Calculated properties

We ran r2SCAN meta-GGA on triclinic Yb2Te5O13 in P-1 and found that its crystal elongation from the Wulff construction is 1.36, its particle flatness (Wulff model) is 1.83, its area fraction of the dominant facet family in the Wulff shape is 47 %, its weighted surface energy of the Wulff shape is 0.36 J/m², its nanoparticle formation energy (size 5 nm) is -1.684 eV per atom and its equilibrium crystal shape (ECS) sphericity Ψ is 0.80.

We ran r2SCAN meta-GGA on ilmenite LiNbO3 and found that its bulk elastic modulus is 91 GPa. In experiments on LiNbO3 (R3c), the bulk modulus is 115.4 GPa (single crystal, 298 K, constant E, Reuss value from measured single-crystal elastic constants).

We ran r²SCAN+rVV10 on orthorhombic Cu2CdGeSe4 in Pmn21 and found that its net spin moment is 0.00 Bohr magnetons per atom.

When tetragonal In2SnSe in I-42d is calculated with HSE06+D3, the net spin moment is 0.00 Bohr magnetons per atom.

When tetragonal Al2GeSe in I-42d (start: r²SCAN) is calculated with G₀W₀@r²SCAN, the min. Eg^dir (G0W0, r2SCAN start) is 2.30 eV and the minimum direct gap minus fundamental gap from G0W0 on top of r2SCAN is 0.19 eV.

We ran r2SCAN meta-GGA on the (10-1) surface of LiSmW2O8 in P-1 and found that its γ_surf is 0.61 J/m².

We ran r2SCAN meta-GGA on tetragonal LaHfPt in P4/nmm and found that its shear modulus G is 26 GPa and its Young's modulus of elasticity is 71 GPa.

We ran r2SCAN meta-GGA on the (210) surface of EuInN in P4/nmm and found that its work function Φ is 3.01 eV.